First-principles data

Calculations on the point defect V_{P}^{0} (site 2 of 4) in In5Ga3P4As4 [R3m, No. 160] (48-atom simulation cell, with respect to the elemental phases) with HSE06 hybrid DFT (remark: doubtful: it includes the strain energy of another functional's geometry) yield a defect formation energy of 3.24 eV.
With DFT (PBEsol), we obtain for Sr4BiBr5 [C2/m] a volume of 37.7 Å³ per atom.
With r2SCAN+D3(BJ), we obtain for the point defect P_{S} (site 4 of 4) in ZrSn3S8 [P-3m1, No. 164] (on 1 of 24 sublattice sites) a lattice constant a of 3.680 Å, a lattice constant c of 23.35 Å, a mean distance from the doped site to its 3 nearest neighbours of 2.566 Å and a change in volume per atom of -0.215 %.
Calculations on a free-standing 2D crystal of In2Ga2S3Se with DFT-LDA yield a mean electron mass of 0.19 electron masses.